First-principles data

At the rev-vdW-DF2 level, an adsorbed O atom on TiSi(210) with mixed Si–Ti termination (axes b < c < a, the most weakly bound atom of an adsorbed layer of 5.1 O atoms/nm² (5 per cell), with the others left on the surface, most stable site) shows a wavenumber ν̃ of the lowest of three localised oxygen vibrations in a static lattice of 367 cm-1, an O vib. freq. (fixed host, 2nd highest of 3 modes) of 444 cm-1 and a vibrational wavenumber of O in the frozen host (highest of its three modes) of 581 cm-1. At the rev-vdW-DF2 level, atomic O on the Cu(111) surface (the most weakly bound atom of an adsorbed layer of 9.9 O atoms/nm² (5 per cell), with the others left on the surface, most stable site) (remark: the layer reconstructs the surface, and other reconstructions may be lower; metastable, as a structure with a displaced host atom lies over 1 eV lower) shows a wavenumber ν̃ of the lowest of three localised oxygen vibrations in a static lattice of 259 cm-1, an O vib. freq. (fixed host, 2nd highest of 3 modes) of 418 cm-1 and a vibrational wavenumber of O in the frozen host (highest of its three modes) of 571 cm-1. According to rev-vdW-DF2, the barrier-top configuration for O diffusion into stepped Rh(211) (the most weakly bound atom of an adsorbed layer of 5.6 O atoms/nm² (4 per cell), with the others left on the surface, between its most stable site on the surface and that up to 2.15 Å deep) has a lower of the two O vibrational frequencies perpendicular to the path (host atoms fixed) of 438 cm-1 and a larger of the two oxygen normal-mode frequencies transverse to the reaction path with the host immobilized of 597 cm-1. According to rev-vdW-DF2, the saddle point for O migration into the Si-terminated (110) surface of Mo3Si (the most weakly bound atom of an adsorbed layer of 10.3 O atoms/nm² (7 per cell), with the others left on the surface, between its most stable site on the surface and that up to 2.15 Å deep) has a lower of the two O vibrational frequencies perpendicular to the path (host atoms fixed) of 460 cm-1 and a larger of the two oxygen normal-mode frequencies transverse to the reaction path with the host immobilized of 680 cm-1. According to r²SCAN, a single O atom inserted into amorphous W39Si23N38 (in one cell, at the most stable site, with nearby atoms Si 1.61, Si 1.62, N 2.50 Å away) (remark: a most stable site has a host atom moved to another place, and a lower one may have been missed; a learned potential made the glass) has a wavenumber of the lowest of three localised oxygen modes in a rigid host of 290 cm-1, an intermediate of the three vibrational eigenfrequencies of the O atom in a static host of 369 cm-1 and a vibrational frequency ν_max of O (highest of 3 modes, fixed host) of 1036 cm-1. According to rev-vdW-DF2, interstitial O beneath the mixed Ru/Si-terminated (110) surface of CsCl-type RuSi (the most weakly bound atom of an adsorbed layer of 9.6 O atoms/nm² (7 per cell), with the others left on the surface, most stable site up to 2.15 Å deep) (remark: the layer reconstructs the surface, and other reconstructions may be lower; a whole plane shifted sideways, so it may depend on the slab's size; metastable, as a structure with another adatom moved lies lower) has a wavenumber ν̃ of the lowest of three localised oxygen vibrations in a static lattice of 224 cm-1, an O vib. freq. (fixed host, 2nd highest of 3 modes) of 322 cm-1 and a vibrational wavenumber of O in the frozen host (highest of its three modes) of 753 cm-1. At the rev-vdW-DF2 level, adsorbed O on the (0001) surface of ferromagnetic Co (the most weakly bound atom of an adsorbed layer of 4.2 O atoms/nm² (2 per cell), with the others left on the surface, most stable site) shows a wavenumber ν̃ of the lowest of three localised oxygen vibrations in a static lattice of 375 cm-1, an O vib. freq. (fixed host, 2nd highest of 3 modes) of 377 cm-1 and a vibrational wavenumber of O in the frozen host (highest of its three modes) of 498 cm-1. According to rev-vdW-DF2, interstitial oxygen just below the tungsten (110) surface (the most weakly bound atom of an adsorbed layer of 5.3 O atoms/nm² (3 per cell), with the others left on the surface, most stable site 2.15 to 4.3 Å deep) (remark: not fully relaxed) has a wavenumber ν̃ of the lowest of three localised oxygen vibrations in a static lattice of 424 cm-1, an O vib. freq. (fixed host, 2nd highest of 3 modes) of 687 cm-1 and a vibrational wavenumber of O in the frozen host (highest of its three modes) of 726 cm-1.